DFT results

| Compound | Space group | Case | Theory | Remark | Result |
|---|---|---|---|---|---|
| amorphous phase of In-Ga-Zn-O with 1:1:2 cation stoichiometry | - | O atom (bonded to 1 Ga and 2 Zn; 3.20 Å from the defect) at an O vacancy holding one H (charge +1; as H on metal; the missing O was bonded to 1 Ga and 2 Zn; nearest metals Ga at 1.9 Å, Zn at 1.9 Å, Zn at 2.5 Å, Ga at 3.3 Å and Zn at 3.4 Å) | DFT-r2SCAN | not checked against measurements; a learned potential made the glass; without the cell's charged background, about 0.2 eV higher per unit of positive charge; with the core hole its sign may differ | ΔEB(O 1s, initial state) with respect to the pristine-film O average -0.10 eV; O 1s binding energy shift in the initial-state approximation, relative to the same atom without the defect 0.11 eV |
| GaN(0001) with Cl at three quarters of a monolayer relative to the top Ga layer | - | reaction Ga(dmae)* + Cl* + Hdmae(g) → Ga(dmae)2* + HCl(g) (dmae = 2-dimethylaminoethoxide) at a top Ga atom (originally bonded to 3 N and 2 Cl), 1.05 nm² surface cell | HSE06-D3(BJ)//r2SCAN+rVV10 | not checked against measurements; a state may be metastable; crowded by its periodic images; the polar slab has an unscreened field | energy of reaction for ligand uptake 0.55 eV |
| hmds⁻ formation by dissociative electron attachment to gas-phase BCl2(hmds), with neutral BCl2 as co-fragment | - | hmds: bis(trimethylsilyl)amido | ωB97M-V//ωB97X-D3(BJ) | not checked against measurements | reaction threshold energy from thermochemistry at 0 K 3.12 eV |
| clean Si(001)-(2×1) surface | - | band of the symmetric Si-H stretch of SiH2 bonded to Cl and Ge (one mode per cell) at the reacting site after the step SiH3Cl(g) → SiH2Cl* + H* (at neighbouring atoms of two dimers in one row (bare Si and bare Ge)), cell area 2.4 nm² | rev-vdW-DF2 | the product may have lower forms | ν̃_harm 2134 cm⁻¹ |
| quartz (SiO2) | P3_221, trigonal | aluminum on the silicon site next to interstitial hydrogen, overall spin moment 0 μB when the defect charge is 0, 1 μB when it is -1 | DFT-HSE06 | one charge is never the lowest (negative U); from an extrapolated curve; such values missed their lab check | E_rel (q = -1, from the q = 0 geometry) 3.27 eV |
| bare, unpassivated NiSi(010) (space group No. 62, Pnma setting, b shortest) | - | N atom (bonded to 2 H and C, and to Si of the surface) of intact adsorbed MeNH2, 0.89 nm⁻² coverage | r2SCAN+rVV10 | the thin slab distorts; the surface is metastable, as it has a lower form | bond distance R(N–H) 1.02 Å; bond distance R(N–C) 1.48 Å; N–Si(surf) bond length 1.93 Å; vertical offset Δz from the highest non-H atom of the pre-adsorption surface 1.7 Å |
| a-Ga2O3 | - | reaction Ga-O + H2 → Ga-H + H-O of one molecule with one Ga-O bond, one bond selected for low TS and product energies, r = 1.78 Å, CN(attacked Ga) = 4 O, CN(leaving O) = 2 Ga, angle at the leaving atom 140° | PBE0-D3(BJ) on r2SCAN+rVV10 geometries | a learned potential made the glass; reducing the cations instead may be far more favourable; the attacked bond doesn't fully break | calculated band gap Eg at Γ for the transition structure 4.35 eV; calculated cell bandgap at the Γ point after the reaction 4.64 eV |
| 4H-SiC | - | gallium on the silicon site next to sulfur on the carbon site, 4H polytype, charge 0, spin 1/2, on the hexagonal site of C and the hexagonal site of Si, about C1 symmetry, nucleus: C with 4 Si at 1.88 to 1.89 Å, 3.56 Å from the atom with the most spin | DFT-HSE06 | may not be the lowest state of this charge; the cell is far too small for this state; sensitive to the k-mesh | isotropic ¹³C hyperfine coupling constant 34.0 MHz; ¹³C anisotropic hyperfine parameter b (A∥ = a + 2b) -0.18 MHz; ∫(ρ↑ − ρ↓) dV over the atom's Voronoi cell 0.006 electrons; Ns↑ − Ns↓ in the atom's PAW sphere 0.004 electrons |